Simulation summary

[harmonic transition-state theory on optB88-vdW//rev-vdW-DF2] the reaction H2O* → OH* + H* on Ru(10-15) precovered with 1.8 acac per nm², 1.69 nm² cell, acac: acetylacetonate (remark: the same calculation in rev-vdW-DF2 missed its lab check on clean surfaces' barriers; the barrier may be far too high, as the path may not begin at the reactant's lowest pose; any barrier to entering the layer is left out): log10 of the reaction probability per collision from the gas (300 °C, if the layer doesn't block it) = -1.0
[harmonic transition-state theory on optB88-vdW//rev-vdW-DF2] reaction MoCp(CO)2(NO)* → Mo(cyclo[CCHCHCHCH])(CO)2(NO)* + H* on Mo(110) precovered with 1.7 (Cp) per nm², 1.75 nm² cell (remark: the same calculation in rev-vdW-DF2 missed its lab check on clean surfaces' barriers; the barrier may be too high, as the path starts above the reactants' lowest state; may be too fast, as any rise to the separated fragments isn't counted): log10 of the reaction probability per collision from the gas (300 °C, if the layer doesn't block it) = 0.0